Computed values

Q: What does r2SCAN give for Cu4 In1 Mn1 in P6_3mc?
A: The ρ is 8.55 g cm⁻³, the ΔE vs. competing phases is -12 meV/atom, the cohesive energy is 3.60 eV/atom and the DOS at E_F is 0.27 per eV per atom.

Task: estimate the r2SCAN+rVV10 result for CuHg2BS4 in I-4.
Answer: ρ 6.61 g cm⁻³, ΔE vs. competing phases 33 meV/atom and cohesive energy 3.35 eV/atom

Q: What does r2SCAN+rVV10 give for Cs1 Sn6 Te8 in P-3?
A: The ρ is 5.89 g cm⁻³, the ΔE vs. competing phases is 25 meV/atom, the cohesive energy is 3.14 eV/atom and the DOS at E_F is 0.33 per eV per atom.

Q: What does r2SCAN+rVV10 give for Al4Bi3As in P-43m?
A: The ρ is 5.74 g cm⁻³, the ΔE vs. competing phases is 62 meV/atom and the cohesive energy is 3.30 eV/atom.

Q: What does r2SCAN give for C4 Ni13 Y4 in Cmmm?
A: The ρ is 7.27 g cm⁻³, the ΔE vs. competing phases is 9 meV/atom, the cohesive energy is 5.44 eV/atom and the DOS at E_F is 0.45 per eV per atom.

Q: What does r2SCAN give for B2 TiCo in Pm-3m (no spin)?
A: The ρ is 6.90 g cm⁻³, the cohesive energy is 4.95 eV/atom and the DOS at E_F is 1.413 per eV per atom.

Q: What does r2SCAN give for Bi4 Fe3 O12 Sc1 in C2?
A: The ρ is 8.12 g cm⁻³, the ΔE vs. competing phases is 36 meV/atom and the cohesive energy is 4.78 eV/atom.

Task: estimate the HSE06 result for dysprosium orthotantalate in C2/c.
Answer: ρ 9.24 g cm⁻³ and ΔE vs. competing phases 6 meV/atom